{"formula": "wolframite-type MnMoO₄", "case": "(110) facet", "xc": "DFT-r2SCAN", "γ_surf [J/m^2]": 0.7}
{"formula": "monoclinic TiSeBr", "sg": "P2₁/m, #11", "case": "(101̄) facet", "xc": "r2SCAN+rVV10", "vacuum work function [eV]": 5.0}